compound & symmetry & theory & PBEsol Reuss bulk modulus K$_R$ at room temperature [GPa] \\
\hline
AsTe & Fm$\bar{3}$m & PBEsol, Reuss's bound at 300 K & 66 \\
Al$_2$CeNi & Cmcm & PBEsol, Reuss's bound at 300 K & 77 \\